- MgO in Fm-3m, No. 225, recoiling Mg atom, E_PKA = 61.6 eV, one run, T = 0 K, 184 atoms, CN = 6 (O), initial velocity along [0.39 -0.47 -1], 32° off the PKA→bonded neighbor vector, impact parameter b = 1.1 Å to O 1.8 Å ahead: r2SCAN molecular dynamics potential energy relative to the perfect crystal at 386.31 fs 20.49 eV, potential energy relative to the perfect crystal at 576.9 fs 14.12 eV
- N4Si3, recoiling N atom, β-Si3N4, 182-atom supercell, T = 0 K, single 20.6 eV recoil event, site not on a 3-fold axis, coordinated by 3 Si, initial velocity along [0.1 -0.05 -0.05 1], 38° from the vector to a bonded atom, Si lying 1.4 Å along and 1.1 Å off the recoil line: HSE06 on r2SCAN geometries (remark: not checked against measurements) maximum potential energy along the trajectory relative to the perfect crystal 18.12 eV
- C in Fd-3m, No. 227, recoiling C atom, E_PKA = 35.7 eV, one run, T = 0 K, 184 atoms, CN = 4 (C), initial velocity along [-1 0.19 0], 47° off the PKA→bonded neighbor vector, impact parameter b = 0.7 Å to C 3.5 Å ahead: r2SCAN molecular dynamics potential energy relative to the perfect crystal at 2.41 fs 6.37 eV, potential energy relative to the perfect crystal at 3.47 fs 10.62 eV, potential energy relative to the perfect crystal at 5.24 fs 15.24 eV, potential energy relative to the perfect crystal at 7.22 fs 17.87 eV, potential energy relative to the perfect crystal at 11.22 fs 26.15 eV, potential energy relative to the perfect crystal at 16.85 fs 27.27 eV
- Al2O3, recoiling Al atom, corundum, CN = 6 (O), 190 atoms, 0 K, one run with E_PKA = 56.3 eV, direction [1 -0.81 -0.19 -0.49], 39° off a PKA-to-ligand vector, impact parameter b = 0.7 Å to Al 3.1 Å ahead: r2SCAN molecular dynamics potential energy relative to the perfect crystal at 36.41 fs 29.91 eV, potential energy relative to the perfect crystal at 55.72 fs 34.83 eV, potential energy relative to the perfect crystal at 80.71 fs 33.04 eV, potential energy relative to the perfect crystal at 121.38 fs 25.55 eV, potential energy relative to the perfect crystal at 182.13 fs 24.10 eV, potential energy relative to the perfect crystal at 273.12 fs 19.80 eV
- Si in Fd-3m, recoiling Si atom, bonded to 4 Si, 144-atom cell at 0 K, kicked along [0.72 1 0.27], 24° from pointing at a bonded neighbour, on a line that passes 1.0 Å from the Si atom 2.1 Å ahead, one trajectory after a recoil of 20.6 eV: r²SCAN (remark: not checked against measurements) maximum potential energy along the trajectory relative to the perfect crystal 17.72 eV
- ordered Si0.5Ge0.5 in F-43m, No. 216, recoiling Ge atom, E_recoil = 24.8 eV, single run, T = 0 K, N = 144 atoms, CN = 4 (Si), PKA direction [0.75 0.4 1], 54° off the PKA→Si bond vector, impact parameter b = 1.3 Å to Ge 3.7 Å ahead: RPBE on r2SCAN geometries (remark: not checked against measurements) maximum potential energy along the trajectory relative to the perfect crystal 16.84 eV